DFT results

- Pd2AuTe6 (P-31m), P-31m order with 33% unlike pairs: SevenNet-l3i5 (machine-learned potential) formation energy from the elements -0.26 eV per atom
- Mg3Sc4Al (P4/mmm): SCAN (remark: doubtful: it includes the strain energy of another functional's geometry) formation energy from the elements -0.17 eV per atom
- HgZn4SSe4 (R3m): PBEsol formation energy from the elements -0.57 eV per atom
- In4Sn4SbP3 (P-43m): BEEF-vdW formation energy from the elements 0.32 eV per atom
- L10 VPt: r2SCAN formation energy from the elements -0.62 eV per atom
- Sc4RhCo2Cd (R-3m): r²SCAN+rVV10 (remark: doubtful: it includes the strain energy of another functional's geometry) formation energy from the elements -0.46 eV per atom
- Cr3Te4 (R-3): PBEsol formation energy from the elements -0.17 eV per atom
- Zr4NiPdGe2Si2 (Cm): r2SCAN formation energy from the elements -0.93 eV per atom
- ordered PtGe0.5Si0.5 (Pmc2_1): r2SCAN formation energy from the elements -0.57 eV per atom
- RbIBr6 (R-3m): PBEsol formation energy from the elements -0.67 eV per atom
- NiGe (F-43m): SCAN (remark: doubtful: it includes the strain energy of another functional's geometry) formation energy from the elements 0.28 eV per atom
- C5N4 (R3c): optB88-vdW formation energy from the elements 0.68 eV per atom
- BaAg2SiS3Se (Cmc21): mBEEF (remark: doubtful: it includes the strain energy of another functional's geometry) formation energy from the elements -1.00 eV per atom
- CsBi2NbSe6 (C2/m): SevenNet-l3i5 (machine-learned potential) (remark: doubtful: it relaxed to a cell whose proportions differ from the given one's by over 8%) formation energy from the elements -0.65 eV per atom
- FeRh4In5 (P4/mmm): MACE-MPA-0 (machine-learned potential) formation energy from the elements -0.29 eV per atom
- Cs2UO2Cl4 (C2/m): MACE-MPA-0 (machine-learned potential) formation energy from the elements -2.42 eV per atom
- RbPbBr3 (R-3c): r²SCAN-L (remark: doubtful: it includes the strain energy of another functional's geometry) formation energy from the elements -1.51 eV per atom
- ordered PdSe0.5S1.5 (P2_1): HSE06 (remark: doubtful: it includes the strain energy of another functional's geometry) formation energy from the elements -0.39 eV per atom
- La2PtAu (Pmc2_1): OFR2 (remark: doubtful: it includes the strain energy of another functional's geometry) formation energy from the elements -1.03 eV per atom
- Mg2Hg2SeTe3 (R3m): MACE-MPA-0 (machine-learned potential) formation energy from the elements -0.56 eV per atom
- Sn2SiSe3S (Cc): MACE-MPA-0 (machine-learned potential) formation energy from the elements -0.42 eV per atom
- La9Rh2Sn3 (P-3m1): PBEsol formation energy from the elements -0.51 eV per atom
- WS3 (P-42_1m): LDA (remark: doubtful: it includes the strain energy of another functional's geometry) formation energy from the elements -0.19 eV per atom
- Zr4Ru (R-3m): SevenNet-0 (machine-learned potential) (remark: doubtful: it relaxed to a cell whose proportions differ from the given one's by over 8%) formation energy from the elements -0.16 eV per atom
- Ta6FeC3S6 (C2/m): MACE-MPA-0 (machine-learned potential) formation energy from the elements -0.90 eV per atom
- Mn2Fe2Pd3 (Imm2): PBEsol (remark: doubtful) formation energy from the elements 0.03 eV per atom
- VSn2PtSe8 (P-3m1): r²SCAN+rVV10 formation energy from the elements -0.50 eV per atom
- Ba2Ir2Al7In (P2/m): HSE06 formation energy from the elements -0.56 eV per atom
- TlPbGeO3F (P-6m2): AM05 (remark: doubtful: it includes the strain energy of another functional's geometry) formation energy from the elements -1.21 eV per atom
- NbRu2Cu (P4/mmm): RPA@r²SCAN formation energy from the elements -0.07 eV per atom
- MnPt4Pd3 (I4/mmm): revTPSS formation energy from the elements -0.20 eV per atom
- W2Zr3C5 (R-3m): PBEsol formation energy from the elements -0.50 eV per atom